When ZrSn3O8 (I-42m) is calculated with HSE12 (remark: doubtful: it includes the strain energy of another functional's geometry), the energy of mixing from ZrO2 and SnO2 in the P42/nmc structure is -7.258 meV/atom.